First-principles data

DFT (r2SCAN) predicts that tetragonal Fe2Ir2Mg (P4/nmm, No. 129) has a shear modulus of 75 GPa and a Young's modulus of 188 GPa.

DFT (r2SCAN) gives Sc2GaTe (I41/amd) a shear modulus of 44 GPa and a Young's modulus of 108 GPa.

r2SCAN+rVV10 gives Cu3Mg2SbO6 (C2/m) a shear modulus of 55 GPa and a Young's modulus of 144 GPa.

DFT (r2SCAN) gives Li6MgCd3Sb2O12 (P2) a shear modulus of 56 GPa and a Young's modulus of 143 GPa.

DFT (r2SCAN) predicts that triclinic Ag11AlO16P3Tc (P1, No. 1) has a shear modulus of 10 GPa and a Young's modulus of 29 GPa.

r2SCAN+rVV10 gives tetragonal BiLiMgO4 (P4122, No. 91) a shear modulus of 46 GPa and a Young's modulus of 121 GPa.

When TiAl3 (D0_22, I4/mmm) is measured, the Young's modulus is 215.7 GPa. When TiAl3 (tI8, I4/mmm) is measured, the shear modulus is 93 GPa (polycrystal, average of single-crystal constants). DFT (r2SCAN) predicts that cubic titanium trialuminide has a shear modulus of 79 GPa and a Young's modulus of 192 GPa.

DFT (r2SCAN) gives monoclinic Ag2OsPt2Re (P2/m, No. 10) a shear modulus of 78 GPa and a Young's modulus of 210 GPa.

DFT (r2SCAN) predicts that orthorhombic O8V3W (Cmmm, No. 65) has a shear modulus of 115 GPa and a Young's modulus of 297 GPa.

r2SCAN+rVV10 predicts that triclinic CS6SiTl4 (P-1, No. 2) has a shear modulus of 7 GPa and a Young's modulus of 19 GPa.

DFT (r2SCAN) gives rhombohedral O3ScTl (R3c, No. 161) a shear modulus of 63 GPa and a Young's modulus of 167 GPa.

DFT (r2SCAN) gives orthorhombic Ag2La2Sn3 (Cmcm, No. 63) a shear modulus of 39 GPa and a Young's modulus of 98 GPa.

DFT (r2SCAN) gives tetragonal Be2N2Sr (P4/mbm, No. 127) a shear modulus of 70 GPa and a Young's modulus of 174 GPa.

DFT (PBEsol) gives rhombohedral LiO2Ta (R3m, No. 160) a shear modulus of 88 GPa and a Young's modulus of 225 GPa.

DFT (r2SCAN) predicts that Zn2Hf5N4 (P63/mmc) has a shear modulus of 125 GPa and a Young's modulus of 306 GPa.

DFT (r2SCAN) gives tetragonal Be7HgTe8 (P-42m, No. 111) a shear modulus of 36 GPa and a Young's modulus of 88 GPa.

DFT (PBEsol) gives Ca5Ga2HI (I4/mcm) a shear modulus of 21 GPa and a Young's modulus of 51 GPa.

DFT (r2SCAN) gives cubic Al2La2O (Fd-3m, No. 227) a shear modulus of 43 GPa and a Young's modulus of 110 GPa.

DFT (r2SCAN) predicts that triclinic AgNiO2 (silver nickelate) (P1, No. 1) has a shear modulus of 33 GPa and a Young's modulus of 88 GPa.

DFT (r2SCAN) predicts that trigonal AlCo3Fe2 (P-3m1, No. 164) has a shear modulus of 122 GPa and a Young's modulus of 305 GPa.

r2SCAN+rVV10 gives tetragonal IrO6Sr2Zn (I4/m, No. 87) a shear modulus of 43 GPa and a Young's modulus of 118 GPa.

DFT (r2SCAN) predicts that monoclinic CaHNaO (Pm, No. 6) has a shear modulus of 42 GPa and a Young's modulus of 101 GPa.

DFT (r2SCAN) predicts that monoclinic BaCs2Si2SrTe6 (C2, No. 5) has a shear modulus of 9 GPa and a Young's modulus of 22 GPa.

DFT (r2SCAN) predicts that rhombohedral Hf4N5Sc (R-3m, No. 166) has a shear modulus of 171 GPa and a Young's modulus of 423 GPa.